First-principles data

crystal; symmetry; theory; remark; enthalpy of formation [eV per atom]
CdBe₅Se₆; No. 156; DFT (LDA); doubtful: it includes the strain energy of another functional's geometry; -0.70